First-principles data

## monoclinic HfO2 in P21/c, Ba on Hf's site, charge -1, spin 1/2, about C1 symmetry, nucleus: Hf with 7 O at 1.98 to 2.33 Å, 2.28 Å from the atom with the most spin
DFT-HSE06 results
remark: this charge is never the stable one; the isotropic part lacks core polarization
¹⁷⁷Hf principal hyperfine coupling constant (smallest in magnitude): -19.0 MHz
hafnium-177 hyperfine interaction tensor eigenvalue with the middle absolute value: -20.0 MHz
¹⁷⁷Hf HFC principal value Aii (greatest in magnitude): -21.4 MHz